compound, functional, minimum bond length from adsorbed-species carbon to surface rhodium [Å], largest C-C bond length inside the adsorbate [Å]
cyclo[CCCH2CHCHCCH2CH] adsorbed on Rh(211), rev-vdW-DF2, 2.06, 1.55